{"formula": "TiAgAl2", "sg": "P4/mmm", "xc": "PET-OMAD-S (machine-learned potential)", "remark": "without LO-TO splitting", "top zone-centre optical mode [cm⁻¹]": 287}
{"formula": "(11-20) Li2BiNbO6 surface", "sg": "R-3, rhombohedral", "case": "7.9 Å film", "xc": "BLYP", "remark": "doubtful: it includes the strain energy of another functional's geometry", "specific surface energy [J/m2]": 0.8}
{"formula": "In2Ga2PAs3", "sg": "R3m", "case": "Ge substituting for As (next to 1 Ga and 3 In), 8.33% Ge", "xc": "DFT-r2SCAN", "cell parameter a [Å]": 4.115, "lattice parameter c [Å]": 40.80, "average distance from the dopant site to its 4 nearest neighbors [Å]": 2.536, "relative change in volume per atom [%]": -0.051}
{"formula": "ZrSSe", "sg": "P3m1, trigonal", "case": "ultrathin sheet, 2 layers", "xc": "PBE+D3(BJ)", "remark": "doubtful", "conduction band minimum below the vacuum level [eV]": 5.2}
{"formula": "Bi4S3Se3", "sg": "Pm, monoclinic", "xc": "PBE0@PBE", "theoretical smallest direct gap [eV]": 2.281}
{"formula": "In2Ga3P2As3", "sg": "Imm2", "case": "(010) surface, 4.1 Å film", "xc": "DFT-PBEsol", "mean NN distance [Å]": 2.399, "slab thickness between the outermost nuclei [Å]": 5.760, "smallest interatomic separation [Å]": 2.363}
{"formula": "NiSi2", "sg": "Fm-3m, cubic", "case": "germanium dopant on a silicon site, 1 in 16", "xc": "DFT-PBE", "cell parameter a [Å]": 5.464, "average distance from the dopant site to its 4 nearest neighbors [Å]": 2.410, "relative change in volume per atom [%]": 1.124}
{"formula": "(110) VAu4 surface", "sg": "I4/m, tetragonal", "case": "9.0 Å film", "xc": "DFT-PBEsol", "work function φ [eV]": 5.0}
{"formula": "Ru", "sg": "Cmcm", "xc": "DFT-r2SCAN", "average DOS within approximately ±0.4 eV of the Fermi level [states/eV per atom]": 0.816}
{"formula": "cubic ZrC", "case": "neutral carbon monovacancy, 32-atom cell, Zr-rich", "xc": "PET-OMat-S (machine-learned potential)", "formation energy [eV]": -0.7}
{"formula": "Hf2TiSe3Te3", "sg": "Cm, monoclinic", "xc": "PBE+D3(BJ)", "average spacing between adjacent layers [Å]": 6.304}
{"formula": "(0001) InCu3O2 surface", "sg": "R-3m, rhombohedral", "case": "9.8 Å film", "xc": "DFT-PBE", "specific surface energy [J/m2]": 0.1}
{"formula": "(100) CaSrO4 surface", "sg": "I422, tetragonal", "case": "4.9 Å film", "xc": "PBE0@PBE", "ionization energy [eV]": 5.8}
{"formula": "(101) Bi2O2Te surface", "sg": "I4/mmm, tetragonal", "case": "3.8 Å film", "xc": "DFT-r2SCAN", "conduction band minimum below the vacuum level [eV]": 3.6}
{"formula": "Si5C3Ge2", "sg": "C2, monoclinic", "xc": "DFT (LDA)", "remark": "doubtful: it includes the strain energy of another functional's geometry", "heat of formation [eV per atom]": 0.1}
{"formula": "(100) Si3CGe2 surface", "sg": "I-4m2, tetragonal", "case": "3.6 Å film", "xc": "DFT-PBEsol", "conduction band minimum below the vacuum level [eV]": 4.2}